Computed values

## gaseous Mo(allyl)3, name: tris(allyl)molybdenum
G0W0@ωB97X-D3(BJ)//ωB97X-D3(BJ) results
remark: not checked against measurements
binding energy of occupied level 1, counted from the highest, with levels of like energy grouped: 6.8 eV
binding energy of occupied level 2, counted from the highest, with levels of like energy grouped: 7.1 eV
binding energy of occupied level 3, counted from the highest, with levels of like energy grouped: 7.2 eV
binding energy of occupied level 4, counted from the highest, with levels of like energy grouped: 8.0 eV
binding energy of occupied level 5, counted from the highest, with levels of like energy grouped: 8.6 eV
binding energy of occupied level 6, counted from the highest, with levels of like energy grouped: 8.8 eV

## LiF(100) surface, ligand transfer F* + B(NMe2)3 → NMe2* + BF(NMe2)2, which hands NMe2 to a top Li atom (originally bonded to 5 F), periodic surface cell, 1.18 nm² in area
RPBE//r2SCAN+rVV10 results
remark: r2SCAN+rVV10 missed its lab check on barriers; a lower path may exist; a surface atom is also pulled from its site; the saddle may be that of another motion
intrinsic activation energy (relative to the adsorbed reactant): 2.94 eV
relative energy of the transition state, with the separated reactants as zero: 3.35 eV
reverse barrier from the adsorbed products: 0.29 eV

## amorphous H12Si108 (a-Si:H, 10 at.% H), reaction Si-H + HCl → Si-Cl + H2 of one molecule with one Si-H bond, one 1.49 Å site chosen for a low transition-state energy, attacked Si having nearest neighbours H (1.49 Å) and Si (2.40, 2.44, 2.47 Å), leaving H having 1 Si
PBE0-D3(BJ) on r2SCAN+rVV10 geometries results
remark: barely checked against measurements; a learned potential made the glass; other bonds change too; some cells of the glass have a lower form; probably about 0.2 eV too low, to judge by coupled cluster on molecules; the highest of 2 saddles; a higher saddle may lie on the way
barrier height ΔE‡ relative to the infinitely separated molecule and glass: 0.57 eV

## exchange reaction TiH3I(g) + AlH3(g) → TiH4(g) + AlH2I(g)
ωB97X-D3(BJ) results
bond length r(Ti–I) (reactant 1, reacting bond): 2.51 Å
Mayer bond index for the Ti-I bond that reacts in the first reactant: 1.20
Hirshfeld charge of Ti in the first reactant: 0.46 e
reacting Al-H bond distance in reactant 2: 1.59 Å
Mayer bond order of the second reactant's reacting aluminum–hydrogen bond: 0.95
q(Al) (Hirshfeld, second reactant): 0.49 e

## a-InGaZnO (In:Ga:Zn = 4:1:1), O atom (bonded to 5 In; 3.00 Å from the defect) at an O vacancy (charge 0; the missing O was bonded to 3 In and 2 Zn; nearest metals In at 1.5 Å, In at 2.3 Å, In at 2.4 Å, Zn at 2.4 Å and Zn at 2.5 Å)
r2SCAN meta-GGA results
remark: not checked against measurements; a learned potential made the glass; with the core hole its sign may differ
initial-state chemical shift of the O 1s binding energy from its mean in the defect-free film: 0.13 eV
O 1s binding energy shift in the initial-state approximation, relative to the same atom without the defect: -0.01 eV

## N2(ads) on Ru(0001) at a preadsorbed dmpd coverage of 1.3 nm⁻², 1.59 nm² cell, dmpd: 2,4-dimethylpentadienyl
RPBE//rev-vdW-DF2 results
remark: the same calculation in rev-vdW-DF2 missed its lab check on clean surfaces; the clean surface's cell may differ in width
change in adsorption energy relative to the clean surface (positive = weaker binding): 0.02 eV

## BN in the cubic F-43m structure with 6.25% of the N atoms replaced by C (5.3×10²¹ cm⁻³), neutral dopants in a periodic supercell, undoped r2SCAN lattice parameters, without SOC
TASK on r2SCAN geometries results
remark: not checked against measurements
mean energy of the C p level in the valence band above the valence band edge: -1.41 eV
bottom of the C p level in the valence band (above the valence band edge): -1.63 eV
E_top of the C p valence-band level, E − E_VBM: -1.22 eV
filling of the C p level in the valence band: 100 %
share on C of the C p level in the valence band: 29 %

## diffusion of the pair of substitutional Sb and a vacancy on Si sites along the Σ3 (111)[1-10] symmetric tilt grain boundary in fluorite NiSi2
r2SCAN meta-GGA results
remark: not checked against measurements
Em along [1-10]: 2.21 eV
Em along [11-2]: 2.21 eV
migration barrier along the easiest direction, referenced to bulk: 0.62 eV
migration barrier in the easiest direction minus the bulk's, plus the segregation energy: 0.52 eV

## gaseous Y(iPr)Cl2, name: dichloro(isopropyl)yttrium
ωB97X-D3(BJ) results
distance between the central Y atom and a coordinating C atom: 2.263 Å
distance between the central Y atom and a coordinating Cl atom: 2.462 Å
smallest C–Y–Cl bond angle: 116 °
θ_max(C–Y–Cl): 117 °
bond angle ∠(Cl–Y–Cl): 121 °

## α-Al2O3 [R-3c], Cl on O's site next to Ga on Al's site, charge +2, spin 1/2, about C1 symmetry, nucleus: O with 3 Al at 1.86 to 2.01 Å, with the most spin
HSE06 hybrid DFT results
principal component of A(¹⁷O) with the smallest absolute value: 44.6 MHz
¹⁷O HFC principal value Aii (second largest in magnitude): 45.0 MHz
largest-magnitude principal value of the ¹⁷O hyperfine tensor: -245 MHz
core contribution to the ¹⁷O Fermi contact term: 81.6 MHz

## an O vacancy with added F near the interface of SiO2 on Si(001) (model 3), 1.8 Å into the amorphous SiO2 from interface 1
HISS results
remark: one site in one model; its depth differs with its charge; the same calculation in HSE06 missed its lab check
+1/0 trap level above the silicon valence band edge: 0.96 eV
0/-1 trap level above the silicon valence band edge: 1.41 eV

## (0001) surface of β-Si3N4 with NH2 and NH coverages of 6.0 and 6.0 nm⁻², surface N atom (bonded to 2 H and Si, and to Cr of the adsorbate; donating an H bond to N; level with the adsorbate-free surface's top heavy atom) beside the adsorbed product of the step Cr(CO)6 → Cr(CO)5* + CO, adsorbate coverage of 0.67 per nm²
r2SCAN+rVV10 results
remark: the product may have lower forms
minimum bond distance r_min(N–H): 1.02 Å
longest N–H bond: 1.03 Å
internuclear distance of the nitrogen-silicon bond: 1.77 Å
N–Cr bond length to the adsorbate: 2.23 Å
H···N hydrogen-bond length (as donor): 1.97 Å

## SiO2(101) (α-cristobalite, 4.9 single silanols/nm²), band of the Si-O stretch of OH bonded to Si (mixed with the motion of the slab's own bonds; 2 modes per cell) at the reacting site before the step O-HfI3* + NH3 → O-HfI2(NH2)* + HI (earlier: HfI4 binds at O-H and loses I as HI), computational cell 1.6 nm² in area
rev-vdW-DF2 results
remark: not checked against measurements
out-of-plane IR intensity per cell: 12 km/mol

## amorphous InGaO_x (In/Ga = 3/1), O atom (neighbours Ga at 1.90 Å (which has 5 O), In at 2.12 Å (5 O), In at 2.18 Å (6 O)), sample 8, generated by quenching, no defect introduced, smeared by 1 eV, energy axis anchored to the peak position measured for ZnO
r2SCAN with half a core hole results
remark: not checked against measurements; a learned potential made the glass
O K-edge XAS peak cross-section (1st of 3 peaks): 1.11 Mb
peak absorption cross section at the oxygen K edge (2nd peak out of 3): 0.91 Mb
photoabsorption cross-section σ at the 3rd of 3 O K-edge peaks: 0.94 Mb

## Pr-doped monoclinic Hf0.5Zr0.5O2 (P21/c) with Pr on 12.5% of cation sites and charge-compensating vacancies on 3.12% of O sites, no applied stress, one SQS realization with cell contents Hf14Zr14Pr4O62
HSE06 hybrid DFT results
remark: not checked against measurements
shortest pseudocubic lattice parameter: 5.206 Å
bpc (apc ≤ bpc ≤ cpc): 5.240 Å
max(apc, bpc, cpc): 5.358 Å

## a-InGaZnO (In:Ga:Zn = 1:1:4), Ga atom (bonded to 4 O; 3.85 Å from the defect) at an O vacancy with one H 4.2 Å away (charge -1; as H on metal; the missing O was bonded to 4 Zn; the metals nearest to the vacant site are Zn at 1.5 Å, Zn at 1.7 Å, In at 2.1 Å, Zn at 2.7 Å and Zn at 3.3 Å)
HSE06 on r2SCAN geometries results
remark: such values missed their lab check; a learned potential made the glass; it may ionize in a larger cell; metals trap two of the electrons, and in HSE06 such forms are almost never as stable as charge +1
C_Q (e²qQ/h) of ⁷¹Ga: -14.5 MHz

## tetragonal SrTiO3 [I4/mcm], Hg on Ti's site, net spin 1 μB at charge +1 and 0 μB at charge 0, in a metastable form at charge +1
r2SCAN meta-GGA results
remark: one charge is never the lowest (negative U); depends on the cell's size; may include a distortion of the host itself; such values missed their lab check
full width at half maximum of the emission band at 0 K for electron capture at charge +1: 0.42 eV

## cubic boron phosphide, fluorine incorporated on the phosphorus sublattice (F_P)
DD-RSH-CAM results
nearest-neighbor F-B distance (charge state +2): 1.46 Å
displacement of F from the lattice site in charge state +2: 0.50 Å

## F-decorated V_O near the interface of SiO2 on the polar faces of 4H-polytype SiC, 5.0 Å from interface 1 on the amorphous SiO2 side, Si-face (0001) 4H-SiC/SiO2 interface
HSE06 hybrid DFT results
remark: one site in one model; this method missed its lab check
isotropic Si-29 hyperfine coupling constant of the atom with the largest spin density, charge state 0: -1112.8 MHz

## TiN(100) (clean surface), surface Ti atom (bonded to 5 N, and to In of the adsorbate; 0.1 Å below the adsorbate-free surface's top heavy atom; one of 2 alike) beside the adsorbed product of the step InMe2* → InMe* + Me* (earlier: InMe3 dissociates at its bond to Me), adsorbate coverage of 0.86 per nm²
RPBE ΔSCF on r2SCAN+rVV10 geometries results
remark: its lab check passed, but had no case like this; the program warned about the relaxation's electronic state; its calibration, in a metal, may not carry over; the product may have lower forms
binding energy of the Ti 2p3/2 photoemission line (zero at the Fermi level, calibrated using one measured line): 454.70 eV

## F-terminated Si(111) (one F per top Si atom) with 6.9 F per nm² additionally adsorbed, periodic surface cell, 1.15 nm² in area
r2SCAN+rVV10 results
remark: a rebuilt layer, which a real surface needn't reach; from a provisional projection
ICOHP_avg,before of retained Si–Si back bonds for surface Si that ends up bonded to 1 added F: -5.65 eV
mean ICOHP of the intact Si–Si back bonds after modification, for surface Si bonded to 1 added F: -5.72 eV

## isolated Pt adatom on Rh(111), adsorbed without reacting with the surface
r2SCAN+rVV10 results
remark: this method missed its lab check; the slab's magnetism may be an artefact
adsorption energy relative to the isolated gas-phase atom (positive = exothermic): 4.95 eV

## hafnium diboride [No. 191], beryllium diffusion by exchange with a vacancy, substituting for Hf, as a complex with a vacant Hf site
r2SCAN meta-GGA results
remark: this method missed its lab check; may not be converged with the cell's size
activation energy for diffusion with a frozen-in vacancy concentration: 4.69 eV

## CH3CH(CH2)CH3 ligand dissociation Al(CH3CH(CH2)CH3)3* → Al(CH3CH(CH2)CH3)2* + CH3CH(CH2)CH3* on the Al/Ni-terminated (110) surface of NiAl at a CH2CHCH2 precoverage of 1.8 nm⁻², slab area 1.64 × 10⁻¹⁴ cm² per cell
RPBE//rev-vdW-DF2 results
remark: the barrier may be too high, as the path starts above the reactants' lowest state; the saddle has no imaginary mode on a rigid slab; the layer rearranges into a higher form than its reference, and a lower one may exist; the reactant is unbound in this method, so this means little
activation barrier relative to the adsorbed reactant: 0.67 eV